Calculated properties

[PBE+D3] Al2PAs (R3m), neutral Al vacancy (next to 3 As and 1 P), under +1% of biaxial strain in the (0001) plane ({111} on the underlying cubic axes), 64-atom cell (remark: doubtful: the moment doesn't fit the electron count, so bands are partly filled on this k-mesh): net spin magnetic moment per cell = 1.495 μB, largest on-site spin moment = 0.165 μB
[GGA-PBEsol] SnCuAg, (001)-oriented film, ≈13 Å thick, Sn → In substitution at the outermost Sn sites: WF = 4.37 eV